Calculated properties

Crystal, Symmetry, Method, Result
CaNi2Al3, "P6/mmm, no. 191", DFT-r2SCAN, minimum nickel–aluminum bond distance d_min 2.49 Å; minimum calcium–nickel bond distance d_min 3.09 Å
SrCuIn, "C2/m, no. 12", DFT-r2SCAN, d_NN(Cu–Cu) 2.54 Å; minimum copper–indium bond distance d_min 2.74 Å; minimum strontium–copper bond distance d_min 3.18 Å